At the r2SCAN+rVV10 level, the etch step (*O)3Si(OH) + HF(g) + NH3(g) → (*O)3SiF + H2O(g) + NH3(g) (HF replacing OH, with NH3 as the proton's relay) on α-quartz SiO₂(101̄0) with 7.6 vicinal silanols per nm² (simulation cell of 1.31 nm²) shows a highest occupied level of the slab relative to the vacuum level before reaction of -8.50 eV, a pre-reaction lowest unoccupied energy level of the slab with respect to vacuum of -2.06 eV, a highest occupied eigenvalue of the reacted slab, referenced to the vacuum level, with no gas-phase products present of -8.36 eV and a slab LUMO energy vs. vacuum after reaction, with any gas-phase product removed of -2.06 eV.